Compound	Space group	Functional	Result
Ag2ZrTeO6	Fm-3m, #225	DFT (r2SCAN)	zz component of the Ag electric-field-gradient tensor in its principal axis system 0.00 ×10²¹ V/m²; zz component of the Zr electric-field-gradient tensor in its principal axis system 0.00 ×10²¹ V/m²; zz component of the Te electric-field-gradient tensor in its principal axis system 0.00 ×10²¹ V/m²; zz component of the O electric-field-gradient tensor in its principal axis system 10.3 ×10²¹ V/m²; EFG asymmetry parameter η at the O site 0.00; O quadrupolar coupling constant CQ (absolute value) 6.38 MHz
CsSrCdF6	Imma	DFT (r2SCAN)	E_form -2.87 eV/atom